r2SCAN+D4 run on CsAuZnSe2 (Cmme) finished: ε∞ (isotropic average) = 5.424, n∞ (orientational average) = 2.329
PBEsol run on K2O6ICl (Pm, No. 6) finished: ε∞ (isotropic average) = 2.714, n∞ (orientational average) = 1.647